r²SCAN predicts that the Mg-Au-Ga compound MgAuGa (Pnma) has an E_f of -0.44 eV/atom. r²SCAN predicts that thulium rhodium phosphide (TmRh2P2) (P-3m1) has a cell volume per atom of 16.7 Å³ per atom. r²SCAN gives RbCuH2 (C2/c) a total magnetic moment per atom of 0.00 μB/atom. GGA-PBE gives the Ta-Ni-Pt compound TaNiPt2 (I4/mmm) a total magnetic moment per atom of 0.00 μB/atom. Boltzmann equation in PET-MAD, on a structure that the potential relaxed and DFT didn't gives CaI2 (P-3m1) (temperature: 300) a fractional contribution of the wave-like channel to κ_ph at room temperature from the BTE using a machine-learning potential (MLP) of 13 %, a 4-phonon scattering normalised by total scattering for heat-transporting modes at room temperature (phonon Boltzmann equation, MLFF) of 17 % and a phonon mean free path at 50% cumulative lattice thermal conductivity at room temperature (BTE, machine-learning potential) of 15.1 nm. r²SCAN predicts that potassium actinium niobium oxide (KAcNb2O7) (Cmc21) has a total magnetic moment per atom of 0.00 μB/atom. r²SCAN gives PaRe2 (I41/amd) a cell volume per atom of 18.6 Å³ per atom. PBEsol with the coupling to phonons predicts that the Pd-Al compound Pd3Al2 (I4/mmm) has an electronic specific heat coefficient γ of 4.71 mJ/(mol K²). GGA-PBEsol gives barium rhenium phosphide (BaRe2P2) (I4/mmm) a total magnetic moment per atom of 0.00 μB/atom. GGA-PBEsol gives the Li-Mg-Sn compound LiMg4Sn2 (P4/mmm) a cell volume per atom of 23.1 Å³ per atom. r²SCAN gives the Pa-Ni-Cu-Al compound Pa14Ni8Cu42Al (P-6) a cell volume per atom of 14.9 Å³ per atom. r²SCAN with independent particles and HSE06's gap, at 589 nm gives potassium zirconium selenide (K2ZrSe3) (C2/m) a birefringence at 589 nm (if below the direct band gap) of 0.116 and a refractive index at 589 nm (for photon energies below the direct gap) of 2.27. r²SCAN predicts that β-TeO2 (Pbca) has a mass density of 5.55 g/cm³, a ΔE vs. competing phases of -63 meV/atom and an atomization energy per atom of 3.71 eV/atom. As measured, TeO2 (Pbca) has a density of 5.75 g/cm³ (tellurite, X-ray). As measured, TeO2 (P41212) has a cohesive energy of 3.57 eV per atom (heats of formation). r²SCAN predicts that sodium hafnium selenide (Na2HfSe3) (C2/m) has a high-frequency dielectric constant of 6.14. linear response in r²SCAN predicts that Sr2Rh2Ir3B4 (F222) has an electron-phonon coupling parameter λ_el-ph of 0.78. DD-r²SCANH predicts that lithium beryllium aluminum sulfide (LiBe2AlS4) (I-4) has a calculated band gap of 4.90 eV.